Computed values

antipolar orthorhombic (Pbca) Hf0.5Zr0.5O2 with Sr on 3.12% of the cation sites and compensating vacancies on 1.56% of the O sites, clamped to the polar phase's (001) plane at -3% biaxial strain, in its own lowest orientation, one quasi-random Zr16Hf15SrO63 cell by r²SCAN+rVV10 -> cell volume per cation 33.11 Å3, mean biaxial stress (tension positive) -3.9 GPa
clean RuAl(110), ordered monolayer of the carboxylic acid C13H23F3O2 (R-COOH → RCOO* + ½ H2, R = 12,12,12-trifluorododecyl), packing density 3.19 molecules/nm², 2 per supercell by rev-vdW-DF2 (remark: this kind of calculation missed its lab check; r2SCAN+rVV10's magnetism here may be an artefact; such changes were mostly too negative) -> work function shift ΔΦ on coating -0.44 eV